Computed values

Crystal & Space group & Functional & Remark & Mean electron effective mass [m_e] \\
\hline
tetragonal Rb$_2$ClF & P4/mmm & PBE+D3 & - & 0.47 \\
monoclinic Sn$_2$S$_3$Se & Cm & PBE+D3(BJ) & doubtful & 0.36 \\
Cs2SnBr2I4 & I4/mmm & DFT (PBE) & - & 0.33 \\
cubic NaO$_3$Br & P2$_1$3 & DFT (r2SCAN) & - & 2.07 \\
rhombohedral In$_2$SeS & R3m & PBE+D3 & - & 0.11 \\
KMnS2 & C2/c & revPBE & doubtful: the gap is so narrow that the bands may be inverted & 0.58 \\
YTaO4 & P21/c & DFT (PBE) & - & 1.42 \\
orthorhombic GeSi$_2$O$_6$ & C222 & DFT (PBE) & - & 0.54 \\